Calculations on the gas-phase formation of CrO2(OOH)Cl and HCl from CrO2Cl2 and H2O2 by protonolysis with transition-state theory with Eckart tunneling on CCSD(T)//ωB97X-D3(BJ) (remark: the same calculation in ωB97M-V missed its lab check on rates; its basis overbinds saddles with such heavy atoms, so the barrier is probably too low) yield a log10 k_HPL at 100 °C (k in cm³/molecule/s) of -24.1, a log10 k_HPL at 200 °C (k in cm³/molecule/s) of -22.1, a log10 k_HPL at 300 °C (k in cm³/molecule/s) of -20.8 and a log10 k_HPL at 400 °C (k in cm³/molecule/s) of -19.9.
Calculations on the gas-phase formation of SiH2(CH2CH3)2 and Zn(C2H5)Cl from SiH2ClCH2CH3 and Zn(C2H5)2 via ligand exchange with transition-state theory with Eckart tunneling on r²SCAN-D4//ωB97X-D3(BJ) (remark: not checked against measurements) yield a log10 k_HPL at 100 °C (k in cm³/molecule/s) of -27.7, a log10 k_HPL at 200 °C (k in cm³/molecule/s) of -25.3, a log10 k_HPL at 300 °C (k in cm³/molecule/s) of -23.6 and a log10 k_HPL at 400 °C (k in cm³/molecule/s) of -22.4.